Calculated properties

gaseous Ga(acac), name: (acetylacetonato)gallium by binary-encounter-Bethe (BEB) theory on G0W0 levels//ωB97X-D3(BJ) (remark: not checked against measurements) -> Maxwell-averaged electron ionisation rate coefficient ⟨σv⟩ at Te = 2 eV 6.6e-16 m³/s, Maxwell-averaged electron ionisation rate coefficient ⟨σv⟩ at Te = 3 eV 4.5e-15 m³/s, Maxwell-averaged electron ionisation rate coefficient ⟨σv⟩ at Te = 5 eV 2.6e-14 m³/s, Maxwell-averaged electron ionisation rate coefficient ⟨σv⟩ at Te = 10 eV 1.3e-13 m³/s
gaseous Sn(NEtMe)4, name: tetrakis(ethylmethylamido)tin by binary-encounter-Bethe (BEB) theory on G0W0 levels//ωB97X-D3(BJ) (remark: not checked against measurements) -> Maxwell-averaged electron ionisation rate coefficient ⟨σv⟩ at Te = 2 eV 1.9e-15 m³/s, Maxwell-averaged electron ionisation rate coefficient ⟨σv⟩ at Te = 3 eV 1.3e-14 m³/s, Maxwell-averaged electron ionisation rate coefficient ⟨σv⟩ at Te = 5 eV 7.4e-14 m³/s, Maxwell-averaged electron ionisation rate coefficient ⟨σv⟩ at Te = 10 eV 3.6e-13 m³/s